Calculated properties

* isolated neutral N–Rb diatomic system, lowest electronic state found, positive when Rb carries the partial positive charge: scalar-relativistic r²SCAN dipole moment at a separation of 0.15 Å 0.18 D, dipole moment at a separation of 0.2 Å 0.03 D, dipole moment at a separation of 0.25 Å -0.08 D, dipole moment at a separation of 0.3 Å -1.03 D, dipole moment at a separation of 0.35 Å -0.40 D, dipole moment at a separation of 0.4 Å -0.20 D
* gaseous ZnCl(SMe): PBE0-D3(BJ) dipole moment of the molecule, μ 2.15 D, ε_HOMO -7.12 eV, calculated HOMO-LUMO separation 5.88 eV, zero-point energy (ZPE) 105.8 kJ mol⁻¹, absolute entropy at 298 K (standard state) 344 J/(mol K), harmonic IR peak position of the most intense band 493 1/cm
* gaseous NiCl2(OMe2): PBE0-D3(BJ) dipole moment of the molecule, μ 5.31 D, ε_HOMO -7.93 eV, calculated HOMO-LUMO separation 4.39 eV, zero-point energy (ZPE) 221.7 kJ mol⁻¹, absolute entropy at 298 K (standard state) 424 J/(mol K), harmonic IR peak position of the most intense band 457 1/cm
* gaseous NbCl4: PBE0-D3(BJ) static dipole moment 0.00 D, ε_HOMO -6.36 eV, calculated HOMO/LUMO gap, ΔE(H-L) 2.58 eV, zero-point energy (ZPE) 13.0 kJ mol⁻¹, standard molar entropy S°_m(298 K) 378 J/(mol K)
* an isolated pair of neutral He and V atoms, lowest electronic state found, positive if the V end is positive: scalar-relativistic r²SCAN dipole moment at a separation of 0.25 Å 0.07 D, dipole moment at a separation of 0.3 Å 0.12 D, dipole moment at a separation of 0.35 Å 0.24 D, dipole moment at a separation of 0.4 Å 0.42 D, dipole moment at a separation of 0.45 Å 0.63 D, dipole moment at a separation of 0.5 Å 1.69 D
* gaseous CS, name: carbon monosulfide: ωB97M-V without VV10//ωB97X-D3(BJ) permanent dipole moment (PDM) 2.02 D
* gaseous IrF6, name: iridium hexafluoride: ωB97M-V without VV10//ωB97X-D3(BJ) permanent dipole moment (PDM) 0.00 D
* an isolated pair of neutral Cl and Ga atoms, lowest electronic state found, positive if the Ga end is positive: scalar-relativistic r²SCAN dipole moment at a separation of 1.8 Å -0.47 D, dipole moment at a separation of 2 Å 0.87 D
* gaseous SiH3(CF3), name: (trifluoromethyl)silane: ωB97M-V without VV10//ωB97X-D3(BJ) permanent dipole moment (PDM) 2.31 D
* isolated neutral Ar–Pt diatomic system, lowest electronic state found, positive when Pt carries the partial positive charge: scalar-relativistic r²SCAN dipole moment at a separation of 0.7 Å -0.68 D, dipole moment at a separation of 0.8 Å -0.96 D, dipole moment at a separation of 0.9 Å 0.40 D, dipole moment at a separation of 1 Å 1.22 D, dipole moment at a separation of 1.1 Å 1.56 D, dipole moment at a separation of 1.2 Å 1.56 D
* gaseous CHBr3: PBE0-D3(BJ) dipole moment of the molecule, μ 0.84 D, ε_HOMO -8.09 eV, calculated HOMO-LUMO separation 6.23 eV, zero-point energy (ZPE) 47.6 kJ mol⁻¹, absolute entropy at 298 K (standard state) 330 J/(mol K), harmonic IR peak position of the most intense band 678 1/cm
* gaseous SnF2(OH)2: PBE0-D3(BJ) dipole moment of the molecule, μ 0.47 D, ε_HOMO -10.07 eV, calculated HOMO-LUMO separation 7.48 eV, zero-point energy (ZPE) 79.7 kJ mol⁻¹, absolute entropy at 298 K (standard state) 369 J/(mol K), harmonic IR peak position of the most intense band 3888 1/cm
* isolated neutral H–Cd diatomic system, lowest electronic state found, positive when Cd carries the partial positive charge: scalar-relativistic r²SCAN dipole moment at a separation of 0.25 Å -0.21 D, dipole moment at a separation of 0.3 Å -0.21 D, dipole moment at a separation of 0.35 Å -0.20 D, dipole moment at a separation of 0.4 Å -0.20 D, dipole moment at a separation of 0.45 Å -0.21 D, dipole moment at a separation of 0.5 Å -0.23 D
* gaseous [Lu(NMe2)3]2: PBE0-D3(BJ) dipole moment of the molecule, μ 0.61 D, ε_HOMO -5.47 eV, calculated HOMO-LUMO separation 4.73 eV, zero-point energy (ZPE) 1274.3 kJ mol⁻¹, absolute entropy at 298 K (standard state) 876 J/(mol K), harmonic IR peak position of the most intense band 2941 1/cm
* gaseous MoOI4: ωB97X-D3(BJ) electric dipole magnitude 0.46 D
* gaseous BMeF2, name: difluoro(methyl)borane: ωB97M-V without VV10//ωB97X-D3(BJ) permanent dipole moment (PDM) 1.67 D
* gaseous SbBr2: PBE0-D3(BJ) dipole moment of the molecule, μ 2.07 D, ε_HOMO -6.27 eV, calculated HOMO-LUMO separation 2.88 eV, zero-point energy (ZPE) 3.6 kJ mol⁻¹, absolute entropy at 298 K (standard state) 331 J/(mol K), harmonic IR peak position of the most intense band 255 1/cm
* gaseous GaMe2(SH), name: dimethyl(sulfanyl)gallium: ωB97M-V without VV10//ωB97X-D3(BJ) permanent dipole moment (PDM) 1.95 D
* gaseous PtHMe(cod), cod: 1,5-cyclooctadiene: PBE0-D3(BJ) dipole moment of the molecule, μ 3.83 D, ε_HOMO -6.36 eV, calculated HOMO-LUMO separation 5.35 eV, zero-point energy (ZPE) 598.0 kJ mol⁻¹, absolute entropy at 298 K (standard state) 431 J/(mol K), harmonic IR peak position of the most intense band 2201 1/cm
* gaseous [Ba(OH)2]2: PBE0-D3(BJ) dipole moment of the molecule, μ 8.64 D, ε_HOMO -6.05 eV, calculated HOMO-LUMO separation 5.03 eV, zero-point energy (ZPE) 124.7 kJ mol⁻¹, absolute entropy at 298 K (standard state) 468 J/(mol K), harmonic IR peak position of the most intense band 335 1/cm
* gaseous Si(NMe2)3(NEt2): PBE0-D3(BJ) dipole moment of the molecule, μ 0.12 D, ε_HOMO -5.83 eV, calculated HOMO-LUMO separation 5.58 eV, zero-point energy (ZPE) 1022.6 kJ mol⁻¹, absolute entropy at 298 K (standard state) 619 J/(mol K), harmonic IR peak position of the most intense band 2971 1/cm
* isolated neutral Li–Pt diatomic system, lowest electronic state found, positive when Pt carries the partial positive charge: scalar-relativistic r²SCAN dipole moment at a separation of 0.9 Å -2.12 D, dipole moment at a separation of 1 Å -2.57 D, dipole moment at a separation of 1.1 Å -2.72 D, dipole moment at a separation of 1.2 Å -2.73 D, dipole moment at a separation of 1.3 Å -2.76 D, dipole moment at a separation of 1.4 Å -2.84 D
* gaseous InBr3(OMe2): PBE0-D3(BJ) dipole moment of the molecule, μ 5.02 D, ε_HOMO -8.17 eV, calculated HOMO-LUMO separation 6.09 eV, zero-point energy (ZPE) 221.5 kJ mol⁻¹, absolute entropy at 298 K (standard state) 481 J/(mol K), harmonic IR peak position of the most intense band 928 1/cm
* gaseous Mo(BCl2O)Cl5: ωB97X-D3(BJ) electric dipole magnitude 0.95 D
* isolated neutral B–Pd diatomic system, lowest electronic state found, positive when Pd carries the partial positive charge: scalar-relativistic r²SCAN dipole moment at a separation of 0.125 Å 0.47 D, dipole moment at a separation of 0.15 Å 0.46 D, dipole moment at a separation of 0.2 Å -1.09 D, dipole moment at a separation of 0.25 Å 0.35 D, dipole moment at a separation of 0.3 Å 0.04 D, dipole moment at a separation of 0.35 Å -0.57 D
* isolated neutral P–Mn diatomic system, lowest electronic state found, positive when Mn carries the partial positive charge: scalar-relativistic r²SCAN dipole moment at a separation of 0.5 Å 4.09 D, dipole moment at a separation of 0.6 Å 2.55 D, dipole moment at a separation of 0.7 Å 1.72 D, dipole moment at a separation of 0.8 Å 1.98 D, dipole moment at a separation of 0.9 Å 2.83 D, dipole moment at a separation of 1 Å 2.26 D
* isolated neutral Ca–Xe diatomic system, lowest electronic state found, positive when Xe carries the partial positive charge: scalar-relativistic r²SCAN dipole moment at a separation of 3.25 Å 3.19 D, dipole moment at a separation of 3.5 Å 2.51 D, dipole moment at a separation of 3.75 Å 1.85 D, dipole moment at a separation of 4 Å 1.29 D, dipole moment at a separation of 4.4 Å 0.64 D
* isolated neutral K–Kr diatomic system, lowest electronic state found, positive when Kr carries the partial positive charge: scalar-relativistic r²SCAN dipole moment at a separation of 2 Å 0.72 D, dipole moment at a separation of 2.2 Å 1.46 D, dipole moment at a separation of 2.4 Å 1.95 D, dipole moment at a separation of 2.6 Å 2.20 D, dipole moment at a separation of 2.8 Å 2.26 D, dipole moment at a separation of 3 Å 2.19 D
* isolated neutral Cl–Kr diatomic system, lowest electronic state found, positive when Kr carries the partial positive charge: scalar-relativistic r²SCAN dipole moment at a separation of 1.1 Å 0.12 D, dipole moment at a separation of 1.2 Å 0.31 D, dipole moment at a separation of 1.3 Å 0.49 D, dipole moment at a separation of 1.4 Å 0.67 D, dipole moment at a separation of 1.5 Å -1.18 D, dipole moment at a separation of 1.6 Å -0.24 D
* gaseous Hf(EtCp)(NMe2), name: (dimethylamido)(ethylcyclopentadienyl)hafnium: ωB97M-V without VV10//ωB97X-D3(BJ) (remark: spin-contaminated) permanent dipole moment (PDM) 0.85 D
* gaseous NH2SiH2NHSiH2Cl: ωB97X-D3(BJ) electric dipole magnitude 1.26 D
* gaseous ZnH(CF3): PBE0-D3(BJ) dipole moment of the molecule, μ 2.23 D, ε_HOMO -8.47 eV, calculated HOMO-LUMO separation 7.35 eV, zero-point energy (ZPE) 51.9 kJ mol⁻¹, absolute entropy at 298 K (standard state) 314 J/(mol K), harmonic IR peak position of the most intense band 1078 1/cm